{"formula": "InGaZnO₄ in the amorphous phase", "case": "Ga atom (bonded to 4 O; 3.90 Å from the defect) at interstitial H (charge -1; as H on metal; nearest metals In at 1.9 Å, In at 2.0 Å, Zn at 3.3 Å, Zn at 3.3 Å and Ga at 3.3 Å)", "xc": "DFT (r2SCAN)", "remark": "such values missed their lab check; a learned potential made the glass; usually not the lowest form at this charge", "⁷¹Ga QCC (C_Q) [MHz]": 26.8, "asymmetry ηQ of the quadrupole coupling tensor": 0.40}